HSE06@PBE predicts that monoclinic Mg<sub>3</sub>Be<sub>3</sub>Zn<sub>2</sub>S<sub>8</sub> (C2/m, #12) (at 2 GPa) has a calculated minimum direct band gap of 2.744 eV.
PET-OMat-S (machine-learned potential) gives GeSi11 (R3) a G<sub>VRH</sub> of 61.05 GPa, a Hill Young's modulus E<sub>H</sub> of 147.8 GPa, an elastic constant C<sub>11</sub> of 174.2 GPa, an elastic constant C<sub>12</sub> of 50.09 GPa, an elastic constant C<sub>13</sub> of 31.93 GPa and an elastic constant C<sub>33</sub> of 189.3 GPa.